[RPBE//r2SCAN+rVV10] bare Ir(111), reaction Ru(EtCp)2 → C14H17Ru* + H* (dissociative adsorption), 1.02 nm² cell (remark: not checked against measurements; the product has a lower form): reaction energy (from the separated reactants to the product, at the best site found) = 1.28 eV
[DFT-r2SCAN] amorphous In-Zn-O with In:Zn = 1:2, Zn atom (bonded to 3 O and 1 H; to 4 O without the defect; 1.80 Å from the defect) at an O vacancy holding two H (charge 0; as two H on metals; the missing O was bonded to 1 In and 3 Zn; nearest metals Zn at 1.9 Å, Zn at 2.0 Å, In at 2.1 Å, Zn at 2.7 Å and Zn at 2.9 Å) (remark: not checked against measurements; a learned potential made the glass; with the core hole its sign may differ): initial-state Zn 1s binding-energy shift (relative to its element's mean in the defect-free film) = 0.91 eV, initial-state Zn 1s binding-energy shift (relative to the same atom without the defect) = 0.67 eV
[PBEsol on HSE06 geometries] periclase (MgO), pair made of a gallium substitutional on magnesium and a titanium substitutional on magnesium, charge 0, spin 1/2, about C2v symmetry, nucleus: Ga with 4 O at 2.08 to 2.24 Å, part of the defect, 2.62 Å from the atom with the most spin (remark: this charge is never the stable one; the isotropic part lacks core polarization): isotropic ⁶⁹Ga hyperfine coupling a = -875 MHz, axial ⁶⁹Ga hyperfine coupling b (A∥ = a + 2b) = 1.93 MHz
[rev-vdW-DF2] AlH2I(a) → AlHI(a) + H(a) on the Al-terminated (10-11) face of Ni2Al3: Al-H distance in the transition state (breaking bond) = 2.91 Å, magnitude of the transition state's imaginary frequency (rigid slab) = 374 cm-1, net Bader charge on the adsorbate in the transition state = -1.43 e, zero-point correction to the forward barrier = -0.04 eV
[HSE06 on r2SCAN geometries] amorphous Ga-Zn-O with Ga:Zn = 1:5, Zn atom (bonded to 4 O; to 5 O without the defect; 2.40 Å from the defect) at an O vacancy holding one H (charge +1; as H on metal; the missing O was bonded to 5 Zn; nearest metals Zn at 2.1 Å, Zn at 2.1 Å, Zn at 2.4 Å, Zn at 2.4 Å and Zn at 2.8 Å) (remark: such values missed their lab check; a learned potential made the glass): quadrupole coupling C_Q of ⁶⁷Zn = -23.9 MHz
[DFT-HSE06] wurtzite AlN [P63mc], W on Al's site, net spin 2 μB at charge +1 and 3 μB at charge 0 (remark: the spin is unsure; such values missed their lab check): emission width at 0 K (electron capture at charge +1) = 0.39 eV, emission width at 0 K (hole capture at charge 0) = 0.48 eV
[DFT-PBEsol] Ni adatom on W(211) (remark: the same calculation in r2SCAN+rVV10 missed its lab check on metal adatoms): adsorption energy from the free atom (negative if bound) = -5.786 eV
[r2SCAN molecular dynamics] fluorinated (-111) facet of m-HfO2 carrying 18.3 F per nm², one impact of a neutral 25 eV F atom, 0° incidence (along the normal), aimed 0.1 Å from the top Hf atom, passing an F 1.8 Å above the top at 0.54 Å and an Hf at the top at 0.10 Å, slab temperature 0 K, depths from the uppermost host atom, positive into the slab (remark: one trajectory, not a mean): gain in potential energy (at 0.6 fs) = -0.02 eV, gain in potential energy (at 4.5 fs) = -0.07 eV, gain in potential energy (at 8.5 fs) = 1.01 eV, gain in potential energy (at 12.9 fs) = 9.30 eV, gain in potential energy (at 14.4 fs) = 10.65 eV, gain in potential energy (at 19.7 fs) = 1.25 eV
[r2SCAN+rVV10] bilayer of GaSe-type Ga2SeTe (Te-Ga-Ga-Se from the bottom) on ZrSe2 in AbC BccB stacking, site order bottom to top, uppercase = anion, coherently strained layers (remark: not checked against measurements; rough, as the gap is nearly or fully closed): theoretical band gap = 0.06 eV
[PBEsol on r2SCAN geometries] Ru2Al3 intermetallic [I4/mmm], hafnium substitutional on ruthenium, chemical-potential range limited by precipitation of the pure elements or by vacancies forming spontaneously, without other compounds as competing phases (remark: not checked against measurements): solution energy (Ru-rich, Hf from bulk Hf) = 1.33 eV, solution energy (Al-rich, Hf from bulk Hf) = -0.35 eV
[r2SCAN on r2SCAN+rVV10 geometries] hydroxylated β-Ga2O3(010), with 5.8 terminal OH and 5.8 bridging OH per nm², C atom (in C5H7O2; bonded to 3 H and C; 1.5 Å above the adsorbate-free surface's top heavy atom) of reacted acetylacetone (enol) (split into C5H7O2 (on Ga) and H (on O)), coverage 0.73 per nm² (remark: other products may be lower): Bader charge of C (ground state) = -0.05 e, Bader charge of C (with the core hole, counting its charge) = -1.15 e, adsorbate's gain of Bader electrons with the core hole (which overstates the charge transfer) = 0.11
[DFT-HSE06] α-Al2O3 [R-3c], Ge on Al's site next to Mg on Al's site, charge -1, spin 1/2, about C3 symmetry, nucleus: Mg with 6 O at 1.95 to 2.11 Å, part of the defect, 2.72 Å from the atom with the most spin (remark: this charge is never the stable one; the isotropic part lacks core polarization): principal ²⁵Mg hyperfine value (smallest in size) = 0.17 MHz, principal ²⁵Mg hyperfine value (middle in size) = 0.49 MHz, principal ²⁵Mg hyperfine value (largest in size) = 0.49 MHz
[r2SCAN+rVV10] adsorbate-free Cu(111), band of the C-H stretch of CH3 bonded to N (mixed with the symmetric C-H stretch of CH3 bonded to Si; 2 modes per cell) at the reacting site after the step SiMe3(NMe2) → SiMe3* + NMe2*, 0.9 nm² surface cell (remark: such values missed their lab check in r2SCAN+rVV10; the product may have lower forms): harmonic wavenumber of the band's lowest mode = 2969 cm-1, harmonic wavenumber of the band's highest mode = 2974 cm-1
[TASK] H_i near the a-Al2O3/bixbyite In2O3(001) interface, 2.3 Å into bixbyite In2O3 from interface 1, bonded to 1 O in charge state +1 and to 2 In in charge state -1 (remark: one site in one model; one charge is only metastable; the same calculation in HSE06 missed its lab check): transition level above valence band of bixbyite In2O3 (+1/0) = 4.74 eV
[optB88-vdW//rev-vdW-DF2] the reaction HCOOH* → HCO* + OH* on Ru(0001) precovered with 4.9 C2H5 per nm², 1.02 nm² cell (remark: the same calculation in rev-vdW-DF2 missed its lab check on clean surfaces' barriers; the layer has a lower arrangement that the search missed; the search may have missed a lower arrangement of the layer; any barrier to entering the layer is left out): energy of the transition state relative to the gas-phase reactant = -0.49 eV
[r2SCAN+rVV10] 180° domain wall on (010) in ferroelectric orthorhombic Pca2_1 Hf0.5Zr0.5O2 with Si substituted for Hf at the wall, tetragonal pattern kept, polar layers in register, cation planes ordered alternately along c, -1% biaxial strain transverse to the polar axis, charge 0, defect at (0, 0, 0) (non-polar parent cell), 1 defect per 53 Å² of wall, path with O staying inside its cation tetrahedron (remark: not checked against measurements): barrier for the same area of wall without the defect = 0.097 eV